Formula & Space group & Case & Method & Result \\
\hline
orthorhombic ordered PbGe$_{0.5}$Sn$_{0.5}$ & Pmm2, orthorhombic & 3 GPa & r²SCAN & density of states within about 0.2 eV of the Fermi energy 0.192 states/eV per atom \\
monoclinic Au$_2$Ge$_2$BiSb & Pm, monoclinic & - & TPSS & density of states within about 0.4 eV of the Fermi energy 0.461 states/eV per atom \\
cubic SnZnCa & F$\bar{4}$3m, cubic & - & PBEsol & density of states within about 0.2 eV of the Fermi energy 0.137 states/eV per atom; modulus of rigidity (Hill average) 33.69 GPa; Young's modulus (Voigt–Reuss–Hill average) 82.59 GPa; single-crystal elastic constant C11 99.78 GPa; single-crystal elastic constant C12 25.37 GPa; single-crystal elastic constant C44 31.53 GPa \\
monoclinic ordered Mg$_{0.5}$Cd$_{0.5}$Te$_{0.25}$S$_{0.75}$ & Cm, monoclinic & - & r²SCAN & cell volume per atom 26.3 Å³ per atom \\